Computed values

1. TiPdZn₂ (space group F4̄3m), neutral Zn-site vacancy (next to 4 Pd and 4 Zn), supercell size: 32 atoms: WC density of states within about 0.4 eV of the Fermi energy 0.553 states/eV per atom
2. Zn₂SnAs₃ (space group Cc), neutral Zn-site vacancy (site 1 of 2), supercell size: 36 atoms: DFT-r2SCAN density of states within about 0.4 eV of the Fermi energy 0.248 states/eV per atom
3. In₅P₄Sb (space group Imm2), (100) facet, t_film = 8.5 Å: DFT-PBEsol surface energy σ 0.59 J/m^2
4. PdAuIn₄ (space group P4/mmm): DFT (LDA) density of states within about 0.2 eV of the Fermi energy 0.353 states/eV per atom
5. Ta₂Mo₃S₅Se₅ (space group P1), Sb at the Mo position (next to 4 S and 2 Se), 1/6 substitution: r²SCAN+rVV10 density of states within about 0.4 eV of the Fermi energy 0.354 states/eV per atom
6. La₃CSb (space group P6₃/mmc): DFT-PBEsol bulk modulus K 53 GPa
7. In₈N₅P₃ (space group Pm), neutral Cu interstitial, supercell size: 32 atoms: DFT-r2SCAN maximum change in position of a host atom 0.178 angstrom
8. MgCd₇Te₈ (space group I4̄2m), vanadium at the Cd position (site 3 of 3), 1/14 substitution: DFT-PBEsol substitution energy 1.76 eV
9. PdCuGaO₄ (space group Imma), Co at the Pd position, 1/4 substitution: DFT-r2SCAN unit-cell edge length a 5.908 angstrom, b lattice parameter 5.973 angstrom, length of lattice vector c 8.348 angstrom, ⟨d_NN⟩ (dopant site, 6-fold coordination) 1.928 angstrom, change in cell volume per atom -2.398 %
10. Co₈Ga₇Ni (space group Fd3̄m), large pair separation: DFT-r2SCAN (remark: doubtful: the cells may be in different spin or electronic states, so their differences needn't come from the stated change) pair interaction energy E_int (negative values indicate attraction) -0.520 eV
11. matlockite-type CaHCl, neutral Cl-site vacancy, supercell size: 48 atoms: DFT-r2SCAN calculated largest E_g near the Fermi energy 2.996 eV, calculated energy gap between occupied and unoccupied states 1.005 eV
12. SnIn₂GeP₄ (space group Fmm2), neutral In antisite on the Sn site, supercell size: 32 atoms: r²SCAN+D3(BJ)-ATM density of states within about 0.4 eV of the Fermi energy 0.140 states/eV per atom